Relaxed structures from a DFT study of W on Ga's site near the interface of amorphous Al2O3 on amorphous InGaZnO4

They can include metastable forms and reference structures, such as a clean host or a free molecule. Learned potentials proposed many of the starting structures, and made any amorphous part.

A periodic cell (Al104Ga39In40O316WZn40, net moment 1 μB), relaxed in HSE06:
540
Lattice="11 11 0 -11 11 0 0 0 25.6374" pbc="T T T"
O 7.652 9.487 0.142
O -3.421 9.455 0.236
O 0.307 9.954 0.213
Ga -2.645 3.761 0.296
O 0.286 20.94 0.25
In 2.567 14.93 0.372
In 2.767 4.081 0.527
O -5.295 7.158 0.625
Zn 6.891 11.195 0.619
Zn -4.061 11.255 0.623
Zn -7.434 11.607 0.646
Zn 3.534 11.607 0.64
W -3.118 14.976 0.604
O -1.876 16.245 0.632
O 5.782 7.424 0.747
In -7.4 7.514 1.04
In -1.568 9.114 1.032
O -1.973 5.338 1.076
In -0.002 6.151 1.149
In 3.64 7.603 1.084
O 1.434 7.729 1.107
O -4.986 14.022 1.077
Ga 5.669 16.277 1.058
O 1.441 18.787 1.148
In -1.575 20.11 1.077
O 5.823 14.207 1.164
In 0.053 17.206 1.218
O 3.809 16.373 1.251
Ga -5.034 16.644 1.341
O 4.053 5.49 1.353
Zn -0.17 13.972 1.506
O -1.853 2.7 1.609
Zn 0.075 2.913 1.606
O -7.619 9.859 1.558
O 3.337 9.88 1.554
O -7.874 13.28 1.635
O 3.006 13.259 1.618
O 0.249 12.061 1.657
O 0.446 0.965 1.757
Zn -9.491 9.733 1.83
Zn 1.468 9.665 1.81
O -2.116 13.853 1.799
O 0.99 4.51 2.196
O 5.835 11.28 2.312
O 0.676 15.501 2.293
O -5.145 11.271 2.361
O -1.327 7.567 2.506
O 8.845 10.537 2.544
O -2.198 10.592 2.482
Ga -5.164 13.094 2.59
Ga 5.851 13.098 2.563
O -1.358 18.467 2.577
O -4.62 5.552 2.842
Zn -2.541 5.817 2.918
O -6.692 7.711 3.043
O 4.284 7.827 3.123
Ga -0.642 11.342 3.07
Ga 10.407 11.315 3.107
O -4.623 16.863 3.218
In -6.695 9.893 3.436
In 4.29 9.963 3.433
Ga -8.117 13.071 3.433
Ga 2.848 13.061 3.417
Zn -2.614 17.082 3.383
Zn -2.116 2.873 3.503
O 0.41 9.775 3.472
O 0.435 20.731 3.503
O 1.064 6.752 3.709
Zn -2.172 13.918 3.735
O 1.094 17.741 3.692
O 7.201 13.046 3.808
Ga -0.255 8.016 3.943
O -3.857 13.069 3.896
O 4.625 13.648 3.871
O -6.363 13.742 3.871
Ga 1.374 4.912 3.988
Zn 4.993 15.666 3.961
Ga 1.32 15.888 3.992
Ga -0.207 19 3.985
In -3.629 10.897 4.132
O -8.059 11.381 4.096
O 2.882 11.376 4.092
Zn -5.979 15.752 4.129
In 7.438 10.941 4.202
O -1.692 4.563 4.259
Zn 2.869 7.186 4.269
In -4.985 7.318 4.264
Zn 2.912 18.127 4.252
O 1.681 3.04 4.385
O -4.97 9.368 4.427
O 1.676 14.029 4.399
O -1.738 15.638 4.401
O -0.867 1.469 4.508
In 5.96 7.497 4.537
O 5.984 9.532 4.532
O -0.874 12.489 4.5
O 3.212 16.189 4.545
O 3.212 5.248 4.619
O -3.103 6.909 4.983
Zn -9.337 10.22 5.027
Zn 1.603 10.218 5.033
O -8.004 8.845 5.11
O 2.938 8.862 5.199
O -3.115 17.994 5.221
O -2.248 10.091 5.5
Ga -5.285 13.405 5.524
Ga 5.706 13.418 5.522
O 6.165 15.217 5.516
O 8.784 10.088 5.578
O -4.813 15.205 5.649
Zn 0.13 2.983 5.672
O -0.385 8.139 5.738
Zn 0.152 13.961 5.71
O -0.342 19.102 5.776
O 0.845 4.933 5.894
In -2.762 5.018 5.943
O -4.46 11.848 5.95
O 0.865 15.922 5.899
O 6.65 11.951 6.005
O -5.938 6.842 6.111
In -2.754 16.047 6.131
O 4.999 6.876 6.271
In 2.78 4.052 6.393
In 2.8 15.036 6.354
In -2.368 8.242 6.547
In -1.244 11.561 6.495
In 9.8 11.569 6.544
O -6.871 13.335 6.587
O 4.136 13.319 6.587
Zn 0.262 6.569 6.72
O -10.143 10.752 6.726
O 0.805 10.762 6.738
In -2.253 19.289 6.74
Zn 0.309 17.538 6.767
In -7.109 8.312 6.92
In 3.774 8.332 7.018
O -1.294 13.631 7.038
O -1.265 2.625 7.053
Zn -8.263 11.958 7.126
O 1.482 2.554 7.199
Zn 2.733 11.951 7.151
O 1.492 13.549 7.208
O -6.859 10.401 7.307
O 4.152 10.427 7.349
Zn -5.37 5.411 7.382
O -1.628 6.333 7.361
Zn -5.39 16.413 7.482
O -1.546 17.306 7.485
O 1.769 18.702 7.609
O 1.686 7.72 7.666
In -4.641 10.822 7.685
In 6.372 10.845 7.705
O -3.572 4.447 7.775
O -3.946 8.82 7.807
O 7.071 8.854 7.886
Ga 0.794 9.347 7.947
O -3.584 15.466 7.929
Ga 0.845 20.309 7.902
O 3.962 4.493 8.039
O 3.988 15.504 7.99
O -2.569 11.435 8.154
O 8.455 11.436 8.207
In -2.918 13.556 8.544
In 8.082 13.578 8.513
Ga -6.594 13.726 8.576
Ga 4.412 13.739 8.559
O -0.858 20.026 8.596
O -0.884 9.089 8.686
O -4.926 12.896 8.669
O 6.078 12.91 8.667
In 0.241 3.045 8.826
In 0.257 14.028 8.843
Zn -2.456 5.535 9.006
O -6.794 8.333 9.025
O 4.165 8.371 9.099
O -7.668 12.174 9.124
Zn -2.394 16.5 9.124
Ga -7.119 10.224 9.197
Ga 3.88 10.267 9.242
O 3.32 12.209 9.152
O -5.08 6.119 9.277
O 5.873 6.149 9.345
O -9.03 9.773 9.356
O 1.957 9.806 9.371
O -0.035 1.105 9.54
O -1.565 3.819 9.638
Zn 2.228 7.641 9.644
In -4.701 8.147 9.648
O -0.044 12.104 9.565
Zn 2.272 18.607 9.576
In 6.27 8.169 9.692
O -1.548 14.764 9.667
O -5.303 10.386 9.789
O 5.686 10.426 9.838
O 1.659 3.908 10.041
In -1.637 10.914 9.981
O 1.697 14.911 10.013
In 9.354 10.991 10.068
Zn -9.337 11.522 10.14
Ga -1.005 18.916 10.132
O -2.682 7.073 10.232
Ga -1.024 7.921 10.177
Zn 1.647 11.529 10.19
O -2.662 18.071 10.263
Ga 4.674 5.298 10.425
O 0.473 6.945 10.434
O -6.493 14.439 10.399
O 4.537 14.451 10.374
Ga 4.714 16.306 10.382
O 0.499 17.94 10.393
Zn -4.875 12.236 10.565
Zn 6.116 12.297 10.579
O -2.919 12.478 10.608
O 8.067 12.557 10.617
O 3.193 6.438 10.809
O 3.227 17.439 10.77
Ga 2.855 3.025 11.211
Ga 2.888 14.025 11.186
O -1.256 9.388 11.338
O -1.236 20.384 11.295
In 1.198 5.342 11.632
In 1.234 16.35 11.596
In -1.803 2.887 11.743
O -8.827 12.412 11.725
O 2.183 12.438 11.75
In -1.82 13.82 11.75
O -7.612 9.368 11.865
O 3.373 9.377 11.884
O -5.55 5.946 12.037
Zn -3.456 6.287 11.984
Ga -6.766 7.53 11.994
Ga 4.212 7.528 12.016
O -5.099 8.495 11.964
O 5.882 8.492 11.966
Zn -3.469 17.272 11.994
O 5.429 5.942 12.075
O -0.063 14.718 12.189
O -0.053 3.715 12.278
O -5.737 12.216 12.258
O 5.234 12.24 12.263
O -2.891 4.534 12.409
Zn -6.004 10.333 12.441
Zn 4.993 10.348 12.417
O -2.879 15.515 12.405
O 2.843 4.262 12.537
O 2.861 15.271 12.504
O -0.879 1.09 12.765
O -0.837 12.134 12.84
Ga 0.942 1.256 13.071
Ga -1.2 8.936 13.131
Ga 0.984 12.304 13.126
Ga -1.204 19.927 13.096
O -2.694 7.756 13.222
O -2.71 18.764 13.21
Ga -8.718 9.108 13.342
Ga 2.288 9.131 13.377
Zn 4.356 15.911 13.449
O 0.542 19.257 13.417
Zn 4.354 4.887 13.47
O 3.26 7.368 13.549
O 0.552 8.291 13.459
O 3.267 18.348 13.519
O 0.604 5.624 13.672
Ga -5.043 13.034 13.71
Ga 5.933 13.049 13.717
O 0.632 16.59 13.663
Ga -4.301 8.439 13.777
Ga 6.682 8.44 13.776
O -3.189 13.193 13.801
O 7.784 13.189 13.79
O -9.488 10.734 13.932
Al 0.016 14.994 13.939
O 1.55 10.776 13.966
O -5.114 14.834 14.035
O 5.878 14.852 14.037
Al 0.072 4.004 14.069
Al -3.24 4.062 14.071
O -4.739 10.189 14.086
O 6.24 10.189 14.08
Al -3.234 15.063 14.074
O 1.013 2.531 14.338
O 1.038 13.633 14.36
O -1.508 9.934 14.615
O 9.492 9.936 14.579
Al 0.659 6.989 14.684
Al 0.659 17.969 14.656
O -1.55 3.814 14.844
In -1.684 12.057 14.819
In 9.301 12.067 14.783
O -1.519 14.871 14.844
O -3.516 5.582 15.043
O -3.529 16.578 15.045
O -7.891 9.225 15.108
O 3.113 9.234 15.145
O -5.249 7.603 15.218
O 5.75 7.606 15.232
Al -7.345 7.505 15.332
O 4.138 5.696 15.368
Al 3.651 7.507 15.354
O -5.662 12.447 15.388
O 5.318 12.452 15.393
O 4.143 16.699 15.355
O -0.789 7.242 15.636
O -0.8 18.223 15.587
Al -9.06 10.419 15.679
Al 1.961 10.446 15.707
Al -4.797 10.928 15.689
Al 6.182 10.929 15.682
O 3.085 3.397 15.845
Al -5.154 5.674 15.826
O 1.985 6.77 15.778
Al -5.161 16.68 15.843
O 1.984 17.768 15.75
O 3.082 14.413 15.869
Al -1.168 19.96 16.026
Al 1.411 2.519 16.088
O 0.68 4.261 16.107
Al 2.463 5.041 16.103
Al -2.356 6.491 16.072
Al -1.167 8.978 16.083
Al 1.403 13.543 16.126
Al 2.485 16.061 16.122
Al -2.354 17.478 16.066
O -3.157 11.297 16.238
O 7.826 11.305 16.218
O -8.77 11.989 16.314
O 2.254 12.02 16.332
O -0.472 1.868 16.448
O -2.811 8.245 16.364
O 8.202 8.241 16.366
O 0.464 9.68 16.399
O -0.458 12.887 16.418
Al -6.395 13.751 16.425
Al 4.602 13.761 16.438
O 0.703 15.274 16.362
O 0.453 20.64 16.389
Al -1.171 3.566 16.664
Al -1.141 14.583 16.683
O -5.462 9.746 16.794
O 5.534 9.745 16.803
O -5.242 15.09 16.794
O 5.763 15.093 16.784
Al -4.49 8.206 16.927
Al 6.523 8.215 16.933
O -2.061 5.132 17.195
O -2.905 13.791 17.212
O 8.086 13.793 17.238
O -2.062 16.135 17.203
O -7.02 7.669 17.275
O 3.965 7.66 17.306
O -4.327 6.378 17.359
O -4.326 17.387 17.362
Al -3.699 4.308 17.622
Al -3.689 15.296 17.616
O -8.289 10.141 17.675
O 2.724 10.167 17.7
Al -6.811 9.314 17.832
Al 4.188 9.309 17.849
Al -3.082 12.149 17.785
Al 7.905 12.139 17.774
O 2.532 5.2 17.871
O -6.724 12.897 17.917
O 2.596 16.236 17.879
O 4.309 12.933 17.95
O 1.534 2.568 18.066
Al 0.977 9.589 18.109
Al -8.386 12.03 18.146
O 1.536 13.551 18.114
Al 0.974 20.556 18.104
Al 2.645 12.059 18.168
Al 2.721 6.872 18.329
Al 2.773 17.893 18.346
O -0.678 3.503 18.499
O -0.71 14.489 18.544
Al 1.15 15.331 18.521
Al -0.114 1.781 18.647
Al 1.15 4.298 18.629
O 1.369 7.949 18.559
O -0.813 9.093 18.571
O -4.505 11.527 18.637
O 1.392 18.93 18.588
O -0.795 20.068 18.61
O -4.252 8.479 18.702
O 6.754 8.488 18.709
O 6.496 11.518 18.65
O 9.329 11.797 18.75
Al -0.093 12.804 18.738
O -10.137 11.194 18.83
O -1.656 11.821 18.767
O 0.122 5.743 18.879
O 0.871 11.201 18.877
O 0.107 16.742 18.882
Al -3.779 6.775 19.14
Al -3.79 17.775 19.141
Al -1.533 5.04 19.213
O -3.507 4.722 19.328
O -2.046 6.825 19.323
Al -0.3 7.431 19.273
O -3.524 15.697 19.327
Al -1.526 16.035 19.252
Al -0.298 18.418 19.31
Al -5.913 12.464 19.447
O -2.062 17.807 19.37
Al 5.137 12.492 19.482
O -6.446 9.322 19.602
O 4.558 9.333 19.628
Al -1.508 10.308 19.665
Al 9.489 10.294 19.664
Al -4.612 9.94 19.774
Al 6.391 9.948 19.793
O 3.433 6.743 19.947
O -7.682 11.834 19.878
O 3.361 11.866 19.89
O 3.53 17.748 19.931
O 1.863 4.245 20.343
O -5.012 6.364 20.347
O 5.913 6.358 20.284
O 1.912 15.269 20.269
O 0.44 1.907 20.446
O -5.08 13.765 20.417
O -3.003 10.175 20.496
O 8 10.162 20.508
O 0.465 12.916 20.517
O 6.032 13.776 20.452
Al 4.846 7.748 20.713
Al -6.116 7.751 20.721
Al -10.03 11.194 20.722
Al -4.892 15.586 20.709
O -8.966 9.733 20.836
Al 0.985 11.185 20.753
O -5.465 11.291 20.839
Al 6.19 15.606 20.783
O -1.213 4.713 20.945
O 2.081 9.74 20.854
Al -7.261 10.398 20.948
Al 3.768 10.455 20.949
O 5.581 11.329 20.887
O 0.125 7.465 20.996
O -1.2 15.703 21.008
Al 2.997 16.468 21.008
O 0.11 18.442 21.032
Al 2.938 5.473 21.055
O -0.552 10.364 21.097
O -0.566 21.375 21.101
O -4.758 8.743 21.412
O 6.227 8.742 21.43
Al 1.387 14.046 21.437
Al 1.281 3.001 21.467
O 4.368 4.581 21.644
O 4.412 15.544 21.597
Al 0.067 5.784 21.812
Al 1.679 8.157 21.771
Al -4.473 12.548 21.769
Al 6.65 12.642 21.804
Al 1.665 19.172 21.769
Al 0.164 16.758 21.864
O 3.638 8.219 22.001
O -7.328 8.328 21.974
Al -3.398 9.592 22.118
Al 7.611 9.583 22.129
O -2.817 13.169 22.114
O -3.802 15.835 22.142
O 1.944 17.352 22.107
O 1.832 6.274 22.167
Al -2.26 14.921 22.166
O -3.787 4.84 22.308
O 8.302 13.343 22.253
Al -2.096 4.197 22.401
O 2.766 13.4 22.416
O -10.002 11.457 22.532
O -8.33 13.446 22.472
O 0.44 3.976 22.642
O 1.024 11.414 22.555
O 0.731 15.104 22.632
O -7.155 10.917 22.747
O 3.872 10.903 22.766
Al -0.385 10.221 22.879
Al -6.872 14.335 22.883
Al 4.185 14.333 22.866
Al -0.393 21.232 22.88
O -1.932 9.059 22.985
O -4.072 11.026 22.973
O 7.032 11.097 22.981
O -1.934 20.024 23.001
O -1.19 5.942 23.097
O -5.455 13.296 23.054
O 5.645 13.358 23.112
O 0.779 8.831 23.272
Al -8.535 11.853 23.295
Al 2.486 11.86 23.287
O -0.84 16.975 23.318
O 0.764 19.856 23.293
O -5.956 6.43 23.557
Al -6.849 7.891 23.599
Al 4.198 7.942 23.625
Al -4.387 16.685 23.601
Al -4.407 5.749 23.706
O 5.12 6.499 23.663
Al -5.676 10.782 23.718
Al 5.384 10.861 23.695
Al -1.701 7.459 23.772
Al -2.229 12.779 23.815
O -1.614 14.483 23.783
Al -1.623 18.433 23.816
Al 8.729 12.725 23.872
O -1.001 11.518 24.146
O -1.661 3.556 24.206
O -3.401 7.149 24.196
O -5.643 9.089 24.249
O 5.446 9.147 24.181
O 9.997 11.511 24.177
Al -0.015 15.197 24.213
O -3.34 18.049 24.192
Al 0.148 3.921 24.342
O 4.09 14.462 24.631
O -6.943 14.424 24.65
O -4.314 15.284 24.675
O 2.839 19.031 24.743
O 2.889 8.101 24.767
Al -5.255 13.601 24.894
Al 1.081 8.42 25.006
O -8.85 11.546 24.959
O 2.122 11.697 24.958
Al 5.75 13.649 25.004
Al 1.07 19.428 25.027
O -4.291 4.595 25.101
Al 6.636 8.214 25.109
O 1.083 5.103 25.244
O -0.701 7.678 25.232
Al -4.431 8.206 25.192
O -5.778 11.78 25.191
O 5.207 11.812 25.202
O -3.395 12.93 25.166
O 7.527 12.958 25.18
O 0.529 2.541 25.331
O 0.411 13.706 25.271
O 1.038 16.186 25.284
O -0.718 18.71 25.332
Al 0.393 11.844 25.436
Al 0.443 0.747 25.491
